1. 2H-aluminium nitride, S_N–Ge_Al complex, charge +1, spin 1/2, about Cs symmetry, nucleus: Al with 4 N at 1.89 to 1.90 Å, 3.33 Å from the atom with the most spin: HSE06 (remark: this charge is never the stable one; the isotropic part lacks core polarization) isotropic ²⁷Al HFCC 33.4 MHz, axial part b of the aluminum-27 hyperfine interaction (A∥ = A_iso + 2b) 2.48 MHz